Computed values

formula & case & method & remark & average length of the bonds undergoing the stretching vibration [Å] \\
\hline
amorphous SiO2 with a surface OH density of 4.1 nm⁻² & band of the Si-O stretch of O bonded to Ru and Si (one mode per cell) at the reacting site before the step O-H* + O-Ru(C5H5)* → (O)2Ru* + CpH (earlier: RuCp2 binds at O-H and loses Cp as CpH), 1.5 nm² surface cell & rev-vdW-DF2 & one small patch, and a learned potential made the glass & 1.590 \\